Computed values

With LDA, we obtain for cubic sodium tantalate a ΔE relative to Fd-3m of -91.39 meV atom⁻¹.
With r2SCAN, we obtain for high quartz (silica) a ΔE relative to Fd-3m of -11.62 meV atom⁻¹.